First-principles data

r²SCAN run on Ru2SrS4O2 in C2, #5, (001) in-plane biaxial strain of -2% finished: mean atomic volume = 18.6 Å3/atom
GGA-PBEsol run on AlRuSc2 in Fm-3m, #225 finished: electron-phonon resistivity at 300 K = 19.8 micro-ohm cm
r²SCAN run on MgK2GeTe4 in I-42m, #121 (remark: without LO-TO splitting) finished: highest Γ-point phonon frequency = 266 cm⁻¹
GGA-PBEsol run on In3La in I4/mmm, #139 finished: mean atomic volume = 26.6 Å3/atom